NaAuTe [P6_3/mmc, #194], uniaxially strained by +1% along [0001], zero transverse strain by MACE-MPA-0 (machine-learned potential) (remark: without LO-TO splitting) => maximum zone-center phonon frequency (no LO-TO splitting) 141 cm⁻¹
InSnTe2 [P4/mmm], +0.5% biaxial strain in the (001) plane by DFT (LDA) (remark: without LO-TO splitting) => maximum zone-center phonon frequency (no LO-TO splitting) 108 cm⁻¹
rock-salt LaS [Fm-3m, #225] by MS2 (remark: without LO-TO splitting) => maximum zone-center phonon frequency (no LO-TO splitting) 263 cm⁻¹
ZnIn2S4 [I-4, #82] by DFT-PBEsol (remark: without LO-TO splitting) => maximum zone-center phonon frequency (no LO-TO splitting) 328 cm⁻¹